Calculated properties

Formula & Symmetry & System & Method & Remark & Result \\
\hline
Ni3Ti-type TiPt$_{3}$ & - & Pd substitutional on Pt (site 1 of 2), 1 out of 24 & r2SCAN+D3(BJ) & - & density of states within about 0.4 eV of the Fermi level 0.488 states/eV per atom \\
Ta2Nb4As3P3 & Cm & neutral Nb vacancy (site 4 of 4), 36-atom cell & HSE06 & - & density of states within about 0.4 eV of the Fermi level 0.271 states/eV per atom \\
V$_{3}$PtN & C2/m & (100) slab, 13.2 Å thick film & HSE03 & - & work function 4.9 eV \\
AlIn$_{2}$Ga$_{3}$PAs$_{5}$ & R3 & - & PET-OMat-S (machine-learned potential) & - & elastic constant C44 28.58 GPa; highest zone-centre vibration of the computed cell 357.1 cm⁻¹; energy of mixing from In3Ga3PAs5 and Al3Ga3PAs5 in the R3 structure -0.004 meV/atom; Poisson's ratio (Hill average) 0.259; Vickers hardness (empirical estimate) 5.005 GPa; longitudinal speed of sound in a polycrystal 4.605 km/s \\
VW4Si3 & I4/mcm & (101) surface, 6.4 Å film & r²SCAN & - & work function 4.6 eV \\
Sc$_{2}$HfCu & P4/mmm & (110) slab, 6.7 Å thick film & HSEsol+SOC & - & density of states within about 0.2 eV of the Fermi level 0.904 states/eV per atom \\
Cs$_{2}$PdTeO$_{6}$ & P$\bar{3}$m1 & - & r²SCAN & doubtful & hole mass (harmonic mean over directions) 5.727 m_e \\
LaCu$_{2}$Zn$_{4}$ & I4/mmm & Ca substitutional on La, 1 out of 4 & r²SCAN & - & lattice constant a 6.612 Å; lattice constant c 5.095 Å; mean distance from the doped site to its 12 nearest neighbours 2.987 Å; change in volume per atom -1.398 % \\
In$_{3}$Ga$_{3}$Al$_{2}$As$_{8}$ & R3m & neutral antisite Al on the In sublattice (site 1 of 3), 64-atom supercell, elemental reference states & r²SCAN & - & defect formation energy -0.6 eV \\
Cd6SSe2Te3 & Cm & Ga substituting for Cd (site 5 of 6), 1 in 18 & r²SCAN & - & lattice constant a 16.47 Å; lattice constant b 4.466 Å; lattice constant c 10.58 Å; mean distance from the doped site to its 4 nearest neighbours 2.555 Å; change in volume per atom -0.213 % \\
Sc$_{3}$RhAu$_{2}$ & P4/mmm & (110) slab, 9.3 Å thick film & HSE12s+SOC & doubtful: it includes the strain energy of another functional's geometry & surface energy 1.3 J/m2 \\
Ba$_{2}$CaAg$_{2}$S$_{4}$ & C2/m & - & HSE12 & - & calculated smallest direct gap 2.806 eV \\
AuGa$_{2}$ & - & thin (111)-oriented layer, ~10 Å thick & PBEsol & doubtful & work function 4.3 eV \\
FeSeO$_{4}$ & Pmn2$_{1}$ & (100) slab, 11.9 Å thick film & PBEsol & not the ground state & work function 5.6 eV \\
Ni$_{2}$Sn$_{3}$ & - & thin (0001)-oriented layer, around 11 angstroms thick, outermost nickel swapped out for palladium & SOGGA & - & work function 4.0 eV \\
CsMg$_{2}$Cd$_{2}$As$_{3}$ & Pmmm & neutral As self-interstitial, 32-atom supercell, elemental reference states & LDA & doubtful: it includes the strain energy of another functional's geometry & defect formation energy 1.6 eV \\
MnPd$_{3}$Pt$_{2}$ & C2 & - & OFR2 & not the ground state; doubtful: it includes the strain energy of another functional's geometry & energy of mixing from MnPt5 and MnPd5 in the C2/m structure -30.63 meV/atom \\
TiGaAl & I41/amd & (001) surface, 12.0 Å film & SG4 & - & work function 4.2 eV \\
rhombohedral β-CuCNS & - & Fe substitutional on Cu, 1 out of 8 & MS-PBEl & - & net spin moment of the cell 3 μB; largest spin moment on one atom 2.592 μB \\
MgAg5Zn & P4/mmm & neutral Mg interstitial, 28-atom cell, from the pure elements & HSE06 & doubtful: it includes the strain energy of another functional's geometry & defect formation energy -0.7 eV \\
ordered InAs$_{0.4}$Sb$_{0.6}$ & Imm2 & - & PBEsol & - & shear modulus (Hill average) 22.54 GPa; Young's modulus (Hill average) 58.31 GPa; Poisson's ratio (Hill average) 0.293; Vickers hardness (empirical estimate) 3.404 GPa; longitudinal speed of sound in a polycrystal 3.688 km/s; transverse speed of sound in a polycrystal 1.995 km/s \\
ilmenite LiNbO$_{3}$ & - & Hg substitutional on Li, 1 out of 8 & LDA+U & - & net spin moment of the cell 0.926 μB; largest spin moment on one atom 0.287 μB \\
Hf$_{4}$GaSnN$_{2}$ & P$\bar{6}$m2 & (11$\bar{2}$0) slab, 6.4 Å thick film & r2SCAN+SOC & - & calculated band gap 0.0 eV \\
Pb$_{3}$Se$_{2}$Te & P2/m & (110) slab, 3.8 Å thick film & PBEsol & - & ionization energy 4.3 eV \\